First-principles data

Pd₃₂O [P-43m, no. 215], spin-unpolarized by r2SCAN → density ρ 11.59 g/cm3, crystal binding energy relative to isolated atoms 4.04 eV/atom, D(EF) 1.802 per eV per atom